DFT results

## In₃GaAlSb₅ [Cm]
DFT (r2SCAN) results
mean distance from the Sb site to its 4 nearest neighbours: 2.770 Å